DFT results

Task: estimate the r²SCAN result for an O atom (bonded to 3 In and 1 Ga; 2.45 Å from the defect) at interstitial H (charge +1; as a hydroxyl; nearest metals In at 2.6 Å, Zn at 2.6 Å, In at 2.7 Å, In at 2.8 Å and Ga at 3.2 Å) in non-crystalline In–Ga–Zn oxide with [In]:[Ga]:[Zn] = 4:1:1 (remark: such values missed their lab check; a learned potential made the glass).
Answer: ¹⁷O C_Q 2.25 MHz and asymmetry parameter of the nuclear quadrupole interaction 0.75

Q: What does LAK on r2SCAN geometries give for an O atom (bonded to 3 In; to 4 In without the defect; 3.98 Å from the defect) at an O vacancy (charge +2; the missing O was bonded to 3 In; nearest metals In at 2.1 Å, In at 2.5 Å, In at 3.3 Å, In at 3.4 Å and In at 3.5 Å) in amorphous form of In$_{2}$O$_{3}$ (remark: such values missed their lab check; a learned potential made the glass; includes a lasting rearrangement of the glass; the sign means little, as η is near 1)?
A: The ¹⁷O C_Q is -2.50 MHz.